Computed values

compound, system, theory, remark, initial-state O 1s core-level shift (CLS) from the mean O binding energy in the defect-free film [eV], initial-state O 1s core-level binding energy shift relative to the same atom in the defect-free structure [eV]
amorphous InGaZnO4, "O atom (bonded to 1 In, 1 Ga and 2 Zn; 3.16 Å from the defect) at interstitial H (charge +1; as a hydroxyl; nearest metals Ga at 2.4 Å, Ga at 2.5 Å, Zn at 2.7 Å, Ga at 3.0 Å and Ga at 3.1 Å)", r2SCAN, "not checked against measurements; a learned potential made the glass; without the cell's charged background, about 0.2 eV higher per unit of positive charge; with the core hole its sign may differ", 0.06, 0.10